Task: estimate the r2SCAN+rVV10 result for a cluster of 2 Pt atoms on TiN(111) where the next N layer is replaced in full by O (adsorbed without reacting with the surface) (remark: this method missed its lab check; rests on an intact structure that is metastable against reacting with the surface; the heaped form may be barely stable, or a saddle; an idealized termination).
Answer: energy of the heaped or upright form less the flat-lying form 0.08 eV

Task: estimate the r2SCAN+rVV10 result for a 6-atom In cluster on α-cristobalite SiO2(101) with 4.9 single silanols per nm² (unreacted with the surface) (remark: this method missed its lab check; the flat form isn't level).
Answer: energy of the heaped or upright form less the flat-lying form -0.22 eV